Calculated properties

interstitial C near the interface between nitrided SiO$_2$ and the polar faces of 4H-SiC (5.5 Å into the amorphous SiO2 from interface 1, the Si face, (0001), of 4H-SiC against nitrided SiO2, bonded to 1 O + 1 Si at charge +2, bonded to 1 O + 2 Si at charge -1) was studied in r²SCAN (remark: one site in one model; includes a wider rearrangement of the stack; the same calculation in HSE06 missed its lab check), where its (+2/0) charge transition level above the VBM of 4H-SiC equals 0.08 eV.